First-principles data

compound  space group  method  position of the strongest Raman peak [1/cm]  integrated intensity of the strongest Raman line as a percentage of the total  scattering efficiency of the strongest Raman-active phonon [×10⁻⁹ per cm per sr]  differential Raman cross section per unit volume summed over all lines [×10⁻⁹ per cm per sr]  Tr(ε$_∞$)/3  experiment
TeO$_3$  P6$_3$22, no. 182  r2SCAN  437  90  1900  2100  4.95  -
BaSc$_2$(SeO$_3$)$_4$  P-1, no. 2  r2SCAN  882  15  120  790  3.34  -
La(CO$_3$)F  P-62m, no. 189  r2SCAN  253  18  45  250  3.11  -
Mg$_2$SnSiP$_4$  I-4, no. 82  r2SCAN  303  32  1400  4300  7.97  -
CuAu-ordered InGaP$_2$  -  r2SCAN  320  36  630  1800  9.66  -
Sm$_3$WO$_6$(BO$_3$)  P6$_3$, no. 173  r2SCAN  832  21  110  540  4.15  -
SrSbAsO$_6$  P312, no. 149  r2SCAN  702  79  220  280  3.26  -
stannite Cu2ZnSiS4  I-42m  r2SCAN  282  40  1700  4300  6.76  -
delafossite CuScO2  R-3m  r2SCAN  391  56  180  330  5.51  -
scheelite CaWO$_4$  -  r2SCAN  920  38  340  900  3.60  electronic permittivity 3.75 (scheelite, along c)
GaSiSe  R-3m, no. 166  r2SCAN+rVV10 and r2SCAN  101  81  6300  7800  8.00  -
ScGaMoO$_6$  P4$_2$nm, no. 102  r2SCAN  820  38  950  2500  5.68  -